titanium orthosilicate in I41md | SCAN (remark: doubtful: it includes the strain energy of another functional's geometry) | mixing enthalpy with respect to P42/mnm TiO2 and P42/mnm SiO2 86.77 meV per atom